Computed values

* a shorted capacitor of polar (Pca21) Hf0.5Zr0.5O2 (111) between Pt(111) electrodes, 6 cation planes thick, ordered alloy, fcc Pt strained to fit the film, abrupt single-domain model, polarization counted from cubic fluorite, with Ta in place of all the outermost cations and 1/2 O added for each outermost cation at its top interface, polarized away from the top interface, at the interface that the polarization points toward: r2SCAN+rVV10 (remark: not checked against measurements; an electrode reconstructed) density of atomic contacts across the interface between film-side Zr and electrode-side Pt 13.3 per nm², smallest interatomic separation between film-side Zr and electrode-side Pt 2.85 Å, ⟨d⟩ of Zr(film)–Pt(electrode) contacts 3.24 Å